Calculated properties

[r²SCAN] Mg2Co2Al in No. 71: Bader volume averaged over Mg sites = 6.2 Å3, Bader volume averaged over Co sites = 26.2 Å3, Bader volume averaged over Al sites = 12.3 Å3
[r²SCAN] NpGa2 in No. 191: Bader volume averaged over Np sites = 23.6 Å3, Bader volume averaged over Ga sites = 20.8 Å3
[r2SCAN+U] Cs2ScV3F12 in No. 166: Bader volume averaged over Cs sites = 39.7 Å3, Bader volume averaged over Sc sites = 8.0 Å3, Bader volume averaged over V sites = 9.2 Å3, Bader volume averaged over F sites = 15.3 Å3
[r²SCAN] Tl5SbO5 in No. 36: Bader volume averaged over Tl sites = 29.2 Å3, Bader volume averaged over Sb sites = 9.3 Å3, Bader volume averaged over O sites = 13.7 Å3
[r²SCAN] ThZnGe2 in I4/mmm: Bader volume averaged over Th sites = 22.9 Å3, Bader volume averaged over Zn sites = 14.9 Å3, Bader volume averaged over Ge sites = 23.2 Å3
[r²SCAN] Ti3Ge in No. 63: Bader volume averaged over Ti sites = 13.5 Å3, Bader volume averaged over Ge sites = 23.7 Å3
[r²SCAN] Mo2Ni8Pd in C2/m: Bader volume averaged over Mo sites = 13.2 Å3, Bader volume averaged over Ni sites = 11.1 Å3, Bader volume averaged over Pd sites = 14.9 Å3
[r2SCAN+rVV10] Rb2AgNbTe4 in Fddd: Bader volume averaged over Rb sites = 30.4 Å3, Bader volume averaged over Ag sites = 24.2 Å3, Bader volume averaged over Nb sites = 17.8 Å3, Bader volume averaged over Te sites = 49.0 Å3